According to G0W0@ωB97X-D3(BJ)//ωB97X-D3(BJ), gaseous AlMe2(iBu) (name: isobutyldimethylaluminium) (remark: not checked against measurements) has an ionisation energy of occupied level 2, counted from the highest, degenerate levels grouped of 10.0 eV, an ionisation energy of occupied level 3, counted from the highest, degenerate levels grouped of 11.6 eV, an ionisation energy of occupied level 4, counted from the highest, degenerate levels grouped of 11.7 eV, an ionisation energy of occupied level 5, counted from the highest, degenerate levels grouped of 12.3 eV, an ionisation energy of occupied level 6, counted from the highest, degenerate levels grouped of 12.7 eV and an ionisation energy of occupied level 7, counted from the highest, degenerate levels grouped of 13.3 eV.